Computed values

With DFT-PBEsol, we obtain for the band of the bend of CH bonded to two C and Hf (the 5th highest in wavenumber of 7 such; one mode per cell) at the reacting site after the step O-H* + Hf(MeCp)2Me(OMe) → O-Hf(MeCp)Me(OMe)* + MeCpH on OH-terminated α-cristobalite SiO2(101) with 4.9 single Si-OH groups per nm² (in-plane cell area of 1.6 nm²) (remark: not checked against measurements; the product may have lower forms) a per-cell infrared absorption intensity for light polarized normal to the surface of 18 km/mol.